Computed values

| compound | system | functional | remark | shortest bond length Ir-Ir [Å] | longest bond length Ir-Ir [Å] | bond length Ir-C (to the adsorbate) [Å] |
|---|---|---|---|---|---|---|
| p(2×2)-O/Ir(111) (0.25 ML, fcc hollow) | surface Ir atom (bonded to 9 Ir, and to C of the adsorbate; 1.2 Å below the adsorbate-free surface's top heavy atom) beside intact adsorbed HCHO, coverage 0.98 per nm² | r²SCAN+rVV10 | at best metastable, as a reacted form is lower | 2.70 | 2.76 | 2.08 |